[r2SCAN] tetragonal Ga2MgGeN4 (I-42m): refractive indices for light polarised (across c) = 2.254, refractive indices for light polarised (along c) = 2.287
[r2SCAN and r2SCAN+rVV10] hexagonal ordered W0.875Mo0.125Se2 (P-6m2): refractive indices for light polarised (across c) = 3.822, refractive indices for light polarised (along c) = 2.524
[r2SCAN] Ba3GeO4 (Pmn21): refractive indices for light polarised (along a) = 2.140, refractive indices for light polarised (along b) = 1.985, refractive indices for light polarised (along c) = 1.986
[r2SCAN] orthorhombic Ag5PS4Cl2 (Amm2): refractive indices for light polarised (along a) = 2.362, refractive indices for light polarised (along b) = 2.463, refractive indices for light polarised (along c) = 2.337
[r2SCAN] wurtzite GaN (P63mc): refractive indices for light polarised (across c) = 2.317, refractive indices for light polarised (along c) = 2.352 [experiment: refractive index 2.29 (wurtzite, in the basal plane, 300 K, long-wavelength limit, extrapolated to 0 eV, interference), refractive index 2.4 (wurtzite, along c, 298 K, average between LO phonon and gap (n infinity))]
[r2SCAN] tetragonal LaInAs2O8 (I-4): refractive indices for light polarised (across c) = 2.018, refractive indices for light polarised (along c) = 1.980
[r2SCAN] orthorhombic Na3NpO6H2 (Fdd2): refractive indices for light polarised (along a) = 1.663, refractive indices for light polarised (along b) = 1.714, refractive indices for light polarised (along c) = 1.706
[r2SCAN] orthorhombic Ga2Te5 (Cmc21): refractive indices for light polarised (along a) = 4.205, refractive indices for light polarised (along b) = 3.157, refractive indices for light polarised (along c) = 3.366
[r2SCAN and r2SCAN+rVV10] monoclinic ordered Mg0.5Cd0.5Te0.25Se0.75 (C2): refractive indices for light polarised (at θ = 63° from z and φ = 180° from x) = 2.325, refractive indices for light polarised (along b) = 2.326, refractive indices for light polarised (at θ = 27° from z and φ = 0° from x) = 2.329
[r2SCAN] hexagonal Mg3Sr4F14 (P-62m): refractive indices for light polarised (across c) = 1.475, refractive indices for light polarised (along c) = 1.466
[r2SCAN] rhombohedral AgBS2 (R3c): refractive indices for light polarised (across c) = 2.376, refractive indices for light polarised (along c) = 2.001
[r2SCAN and r2SCAN+rVV10] cinnabar HgTe: refractive indices for light polarised (across c) = 3.627, refractive indices for light polarised (along c) = 4.178 [experiment: HgTe (F-43m): refractive index 3.7, refractive index 3.753 (at 589 nm)]